{"formula": "Al4AuPd3", "sg": "#146", "xc": "r²SCAN", "Pd 4d partial density of states at the Fermi level per eV per Pd atom": 0.12, "Au 5d partial density of states at the Fermi level per eV per Au atom": 0.068, "Al 3p partial density of states at the Fermi level per eV per Al atom": 0.19}
{"formula": "RuNiCaB2", "sg": "#119", "xc": "r²SCAN", "electronic density of states at the Fermi level N(EF) [per eV per atom]": 0.14}
{"formula": "Rb2CePa2Te6", "sg": "C2/m", "xc": "r2SCAN+rVV10", "magnetisation μ0M [T]": 0.10, "spin polarisation P(EF) [%]": 100}
{"formula": "Pb2K2Se2S", "sg": "#12", "xc": "r2SCAN+rVV10", "electron effective mass me* at 4° from c [mₑ]": 0.20, "CB effective mass me* at 4° from the a* direction [mₑ]": 0.87, "electron effective mass along b [mₑ]": 1.2}
{"formula": "BiHP4O12", "sg": "#2", "xc": "r²SCAN", "elastic stiffness constant C24 [GPa]": -9.0, "elastic stiffness constant C25 [GPa]": 0.2, "elastic stiffness constant C26 [GPa]": -7.8, "elastic stiffness constant C34 [GPa]": -16.5, "elastic stiffness constant C35 [GPa]": -0.5, "elastic stiffness constant C36 [GPa]": -7.8}
{"formula": "AgInF5", "sg": "Immm", "xc": "r²SCAN", "average volume per atom [Å³/atom]": 16.0}
{"formula": "C15H12N4O4", "sg": "#2", "xc": "r2SCAN+rVV10", "calculated Eg [eV]": 2.61}
{"formula": "CH6Br3CaP", "sg": "#1", "xc": "r2SCAN+rVV10", "formation energy per atom [eV/atom]": -0.76}
{"formula": "BeAlH5", "sg": "C2/c", "xc": "HSE06", "calculated Eg [eV]": 4.81}
{"formula": "IrNi2YB", "sg": "#123", "xc": "r²SCAN", "plasma energy ħω_p [eV]": 3.74, "square root of the mean-square Fermi velocity [×10⁵ m/s]": 4.98, "ρ0 × λ [×10⁻¹⁶ Ω m²]": 18.7, "smallest intraband plasma frequency [eV]": 3.59, "maximum plasma energy ħω_p [eV]": 4.02, "product of resistivity and electron mean free path along the most favourable axis [×10⁻¹⁶ Ω m²]": 15.8}
{"formula": "Li2Tl2USe4", "sg": "C2/m", "xc": "r2SCAN+rVV10", "mean Bader atomic volume of lithium [Å3]": 3.7, "mean Bader atomic volume of thallium [Å3]": 30.3, "mean Bader atomic volume of uranium [Å3]": 21.0, "mean Bader atomic volume of selenium [Å3]": 35.7}
{"formula": "Pb3Cs2Br8", "sg": "#12", "xc": "r2SCAN+rVV10 shifted to the HSE06 gap", "na(589 nm)": 1.95, "refractive index at 589 nm for light polarized along b": 1.98, "refractive index at 589 nm normal to the ab plane": 1.98}
{"formula": "Ba2Pd5Au5", "sg": "Pmmm", "xc": "r²SCAN", "absorptive part of the interband relative permittivity at 0.5 eV": 12, "absorptive part of the interband relative permittivity at 0.75 eV": 17, "absorptive part of the interband relative permittivity at 1 eV": 19, "absorptive part of the interband relative permittivity at 1.25 eV": 19, "absorptive part of the interband relative permittivity at 1.5 eV": 21, "absorptive part of the interband relative permittivity at 2 eV": 20}
{"formula": "AuSr3", "sg": "#123", "xc": "r²SCAN", "first-neighbor distance r(Sr–Au) [Å]": 3.32, "shortest Sr–Sr distance [Å]": 3.61}
{"formula": "Ca5(PO4)3Cl", "sg": "P63/m", "xc": "r²SCAN", "average electron effective mass [mₑ]": 0.55}
{"formula": "MgTi14O25", "sg": "C2/c", "xc": "r2SCAN+U", "mean Bader atomic volume of magnesium [Å3]": 4.8, "mean Bader atomic volume of titanium [Å3]": 7.8, "mean Bader atomic volume of oxygen [Å3]": 14.2}
{"formula": "LaPtSi3", "sg": "I4mm", "xc": "r²SCAN", "elastic stiffness constant C11 [GPa]": 192, "elastic stiffness constant C12 [GPa]": 88.3, "elastic stiffness constant C13 [GPa]": 84.9, "elastic stiffness constant C33 [GPa]": 214, "elastic stiffness constant C44 [GPa]": 73.7, "elastic stiffness constant C66 [GPa]": 64.9}
{"formula": "C4H10N2S", "sg": "P21/c", "xc": "HSE06", "calculated smallest direct gap [eV]": 5.07, "bandgap calculated with spin–orbit coupling (SOC) [eV]": 5.04}
{"formula": "AlIr2NbCa", "sg": "#119", "xc": "r²SCAN", "formation energy per atom [eV/atom]": -0.71}
{"formula": "LaAu4Al4", "sg": "P42/nmc", "xc": "r²SCAN", "reflection dip wavelength λ_dip [nm]": 390, "minimum reflectance of the dip [%]": 52}
{"formula": "ordered Ba1.5Sr0.5Cu", "sg": "#12", "xc": "r2SCAN+rVV10", "occupation n_5p per Ba atom": 6.0, "mean energy of the filled barium 5p states measured from the Fermi level [eV]": -14.48, "occupation n_3d per Cu atom": 9.9, "mean energy of the filled copper 3d states measured from the Fermi level [eV]": -3.02}
{"formula": "AuCu2", "sg": "#62", "xc": "r²SCAN", "real part of the relative permittivity at 633 nm": -10, "imaginary relative permittivity (2nk) at 633 nm": 9.6}
{"formula": "Ag2Mo2O11Se2", "sg": "#15", "xc": "r²SCAN", "n-type DOS effective mass [mₑ]": 10, "300 K effective density of conduction-band states NC [cm^-3]": 7.9e+20, "energy separation between the two lowest conduction bands [eV]": 0.00, "hole effective mass [mₑ]": 6.5, "hole DOS effective mass [mₑ]": 12, "effective density of states at the valence band edge at 300 K [cm^-3]": 1e+21}
{"formula": "Ti2Se", "sg": "Pnnm", "xc": "HSE06", "largest unsigned sphere-projected magnetic moment among titanium sites [Bohr magnetons]": 0.61}
{"formula": "SnZnCu2TeSe3", "sg": "#8", "xc": "r2SCAN+rVV10", "elastic stiffness constant C44 [GPa]": 35.4, "elastic stiffness constant C55 [GPa]": 35.7, "elastic stiffness constant C66 [GPa]": 15.2, "elastic stiffness constant C15 [GPa]": 0.0, "elastic stiffness constant C25 [GPa]": -0.1, "elastic stiffness constant C35 [GPa]": 0.3}
{"formula": "AgCs5O2Te", "sg": "#123", "xc": "r2SCAN+rVV10", "average volume per atom [Å³/atom]": 38.0}
{"formula": "K3WO(SH)S3", "sg": "Pmn21", "xc": "HSE06", "calculated smallest direct gap [eV]": 3.27, "bandgap calculated with spin–orbit coupling (SOC) [eV]": 3.25, "calculated SOC-corrected minimum direct gap [eV]": 3.25}
{"formula": "Al2K2H2O3", "sg": "#12", "xc": "r²SCAN", "first-neighbor distance r(Al–H) [Å]": 1.65, "first-neighbor distance r(Al–O) [Å]": 1.74, "first-neighbor distance r(K–O) [Å]": 2.68, "first-neighbor distance r(K–H) [Å]": 2.71}
{"formula": "C14H10ClN3Pd", "sg": "C2/c", "xc": "r2SCAN+rVV10", "mh* (2° from c) [mₑ]": 3.1, "effective mass of holes at 2° to the bc-plane normal [mₑ]": 21, "hole effective mass along the b axis [mₑ]": 21}
{"formula": "YSrF5", "sg": "#15", "xc": "r²SCAN", "splitting of the top two valence bands [eV]": 0.16}
{"formula": "FeCo14Zn", "sg": "Amm2", "xc": "r²SCAN", "formation energy per atom [eV/atom]": 0.03}
{"formula": "SnSe2", "sg": "#72", "xc": "r2SCAN+rVV10", "first-neighbor distance r(Sn–Se) [Å]": 2.55}